The reaction AsH3 → AsH2* + H* on amorphous Al$_2$O$_3$ film surface with an areal OH density of 7.2/nm² (1.11 nm² cell, gas at 10 Pa) was studied in transition-state theory on optB88-vdW//r2SCAN+rVV10 (remark: r2SCAN+rVV10 missed its lab check on sticking probabilities; one patch of a glass that a learned potential made; the slab has a lower form; with estimated vibrations), where its log10 of the first-order rate constant for reaction of the adsorbed species, in s⁻¹, at 250 °C equals -4.9.

Within transition-state theory on ωB97M-V//r2SCAN+rVV10, the reaction Mo(cht)(CO)3 → Mo(cht)(CO)2* + CO (Mo(cht)(CO)3 = tricarbonyl(cycloheptatriene)molybdenum) at a full inhibitor layer of acetylacetone (enol) (bound by Hacac + NH2* → C5H7O2* + NH3; 3.4 per nm²) on amorphous Si3N4 with 4.3 NH2 and 4.3 NH per nm² (1.16 nm² cell, gas at 10 Pa) (remark: not checked against measurements; from a constrained structure, not a true saddle; its edge-sharing tetrahedra may be unusually reactive; one patch of a glass that a learned potential made; the slab has a lower form; with estimated vibrations) is found to have a log10 of the first-order rate constant for reaction of the adsorbed species, in s⁻¹, at 250 °C of -47.2.

Within transition-state theory on ωB97M-V//r2SCAN+rVV10, the reaction O-H* + Si3H8 → O-SiH2(SiH3)* + SiH4 on amorphous SiO$_2$ film surface with an areal OH density of 4.1/nm² (1.45 nm² cell, gas at 10 Pa) (remark: r2SCAN+rVV10 missed its lab check on sticking probabilities; one patch of a glass that a learned potential made; the slab has a lower form; with estimated vibrations) is found to have a log10 of the first-order rate constant for reaction of the adsorbed species, in s⁻¹, at 250 °C of -6.6.

The reaction Hf(NMe2)4 → HfC8H24N4(H)* (in which the surface's O-H bond parts, with what it took from the surface in brackets; Hf(NMe2)4 = tetrakis(dimethylamido)hafnium) at a full inhibitor layer of CF3COOH (bound by CF3COOH + OH* → C2O2F3* + H2O; 4.2 per nm²), less one molecule per cell, on amorphous HfO2 with 6.7 OH per nm² (1.19 nm² cell, gas at 10 Pa) was studied in transition-state theory on HSE06-D3(BJ)//r2SCAN+rVV10 (remark: not checked against measurements; from a constrained structure, not a true saddle; one patch of a glass that a learned potential made; with estimated vibrations), where its log10 of the first-order rate constant for reaction of the adsorbed species, in s⁻¹, at 250 °C equals 7.0.

The reaction O-[C3H9Si]* + MoCl5 → O-MoCl4* + [C3H9Si]Cl at a full inhibitor layer of (dimethylamino)trimethylsilane (bound by SiMe3(NMe2) + H* → SiC3H9* + C2H7N; 3.0 per nm²), less one molecule per cell, on hydroxylated monoclinic ZrO2(-111), with 4.5 bridging OH per nm² (1.33 nm² cell, gas at 10 Pa) was studied in transition-state theory on HSE06-D3(BJ)//r2SCAN+rVV10 (remark: not checked against measurements; an unconfirmed saddle; other bonds change too; with estimated vibrations), where its log10 of the first-order rate constant for reaction of the adsorbed species, in s⁻¹, at 400 °C equals 3.2.

The reaction [C2H3O2]* + Ru(tmm)(CO)3 → [C2H3O2]Ru(tmm)(CO)2* + CO (Ru(tmm)(CO)3 = tricarbonyl(trimethylenemethane)ruthenium) at a full inhibitor layer of acetic acid (bound by AcOH + OH* → C2H3O2* + H2O; 3.4 per nm²) on amorphous WO$_3$ with an OH density of 4.1 nm⁻², as a model of native W oxide (1.46 nm² cell, gas at 10 Pa) was studied in transition-state theory on optB88-vdW//r2SCAN+rVV10 (remark: not checked against measurements; an unconfirmed saddle; one patch of a glass that a learned potential made; with estimated vibrations), where its log10 of the first-order rate constant for reaction of the adsorbed species, in s⁻¹, at 250 °C equals -4.7.

The reaction Hf(NMe2)4 → Hf(NMe2)3* + NMe2* (Hf(NMe2)4 = tetrakis(dimethylamido)hafnium) at a full inhibitor layer of butylphosphonic acid (bound by BuPO3H2 → PC4H10O3* + ½ H2; 5.7 per nm²) on clean Ru(0001) (1.57 nm² cell, gas at 10 Pa) was studied in transition-state theory on optB88-vdW//r2SCAN+rVV10 (remark: not checked against measurements; a structure isn't fully relaxed; a surface atom is drawn up, over an unknown barrier; from a constrained structure, not a true saddle; the reference layer relaxed to a lower form; with estimated vibrations), where its log10 of the first-order rate constant for reaction of the adsorbed species, in s⁻¹, at 250 °C equals -48.7.

The reaction [C4H9S]* + Hf(NEtMe)4 → NEtMe* + [C4H9S]Hf(NEtMe)3* (Hf(NEtMe)4 = tetrakis(ethylmethylamido)hafnium) at a full inhibitor layer of butanethiol (bound by BuSH → C4H9S* + ½ H2; 6.1 per nm²) on clean Cu(111) (1.48 nm² cell, gas at 10 Pa) was studied in transition-state theory on rev-vdW-DF2//r2SCAN+rVV10 (remark: not checked against measurements; a higher saddle may lie on the way; a surface atom is drawn up, over an unknown barrier; an inhibitor lifts off the surface, over an unknown barrier; from a constrained structure, not a true saddle; with estimated vibrations), where its log10 of the first-order rate constant for reaction of the adsorbed species, in s⁻¹, at 250 °C equals -7.9.

The reaction AlEt3 → AlEt2* + Et* (AlEt3 = triethylaluminium) on clean W(110) (1.13 nm² cell, gas at 10 Pa) was studied in transition-state theory on rev-vdW-DF2//r2SCAN+rVV10 (remark: this method missed its lab check on sticking probabilities; a lower path may exist; a lower, reacted state exists; the saddle may be that of another motion), where its log10 of the first-order rate constant for reaction of the adsorbed species, in s⁻¹, at 250 °C equals 12.7.

Within transition-state theory on optB88-vdW//r2SCAN+rVV10, the reaction [C6H17N2Si]* + Mo(MeCp)(CO)2(NO) → [C6H17N2Si]Mo(MeCp)(CO)(NO)* + CO (Mo(MeCp)(CO)2(NO) = dicarbonyl(methylcyclopentadienyl)(nitrosyl)molybdenum) at a full inhibitor layer of bis(dimethylamino)dimethylsilane (bound by SiMe2(NMe2)2 → SiC6H17N2* + ½ H2; 2.0 per nm²) on clean Mo(110) (1.54 nm² cell, gas at 10 Pa) (remark: not checked against measurements; an unconfirmed saddle; with estimated vibrations) is found to have a log10 of the first-order rate constant for reaction of the adsorbed species, in s⁻¹, at 250 °C of -11.8.

The reaction [C2H3O2]* + Ru(chd)(CO)3 → [C2H3O2]Ru(chd)(CO)2* + CO (Ru(chd)(CO)3 = tricarbonyl(1,3-cyclohexadiene)ruthenium) at a full inhibitor layer of acetic acid (bound by AcOH → C2H3O2* + ½ H2; 5.6 per nm²) on TiN(100) (clean surface) (1.78 nm² cell, gas at 10 Pa) was studied in transition-state theory on optB88-vdW//r2SCAN+rVV10 (remark: not checked against measurements; from a constrained structure, not a true saddle; its electronic state is in doubt; with estimated vibrations), where its log10 of the first-order rate constant for reaction of the adsorbed species, in s⁻¹, at 250 °C equals -27.5.